First-principles data

4H-SiC, Re at the Si position, 4H polytype, charge +1, spin 1, on the quasi-cubic site of Si, about C3v symmetry, nucleus: Si with 4 C at 1.87 to 1.91 Å, 3.09 Å from the atom with the most spin, mean of 3 alike
functional: r2SCAN on HSE06 geometries
remark: the isotropic part lacks core polarization
²⁹Si a_iso: -30.2 MHz
silicon-29 dipolar hyperfine coupling constant (A∥ − A_iso)/2: -2.31 MHz

diamond cubic Si (Fd-3m), Pt on Si's site next to Se on Si's site, charge +1, spin 1/2, about C1 symmetry, nucleus: Si with 4 Si at 2.35 to 2.36 Å, 5.97 Å from the atom with the most spin
functional: r2SCAN on HSE06 geometries
remark: sensitive to the k-mesh; rough, as it's sensitive to the k-mesh; the isotropic part lacks core polarization
²⁹Si a_iso: -26.5 MHz
silicon-29 dipolar hyperfine coupling constant (A∥ − A_iso)/2: -3.63 MHz

β-Si3N4, Se at the N position, charge -2, spin 1/2, on the N site with 3 Si at a mean 1.74 Å, about C1 symmetry, nucleus: Si with 3 N at 1.78 to 1.85 Å and 1 Si at 2.45 Å, 3.03 Å from the atom with the most spin
functional: HSE06
remark: this charge is never the stable one; the isotropic part lacks core polarization
²⁹Si a_iso: 20.1 MHz
silicon-29 dipolar hyperfine coupling constant (A∥ − A_iso)/2: -8.99 MHz

zinc blende SiGe (F-43m), Sn at the Ge position neighboring interstitial H, an ordered alloy, charge 0, spin 1/2, about C3v symmetry, nucleus: Si with 4 Ge at 2.40 to 2.41 Å and 1 H at 2.53 Å, 5.93 Å from the atom with the most spin, mean of 3 alike
functional: HSE06
remark: this charge is never the stable one; sensitive to the k-mesh; the isotropic part lacks core polarization
²⁹Si a_iso: -1.05 MHz
silicon-29 dipolar hyperfine coupling constant (A∥ − A_iso)/2: -3.42 MHz